1. amorphous SiO2 with 4.1 OH per nm², reaction O-H* + HfCl4 → O-HfCl3* + HCl at a full inhibitor layer of (3-aminopropyl)triethoxysilane (bound by APTES + H* → SiC7H18NO2* + C2H6O; 1.4 per nm²), 1.45 nm² cell: ωB97M-V//r2SCAN+rVV10 (remark: not checked against measurements; from a constrained structure, not a true saddle; one patch of a glass that a learned potential made; the products lie above the transition state; the slab has a lower form) energy of the transition state with respect to the separated reactants -0.89 eV, TS energy on the inhibited surface relative to that on the uninhibited surface, each at its best site -0.17 eV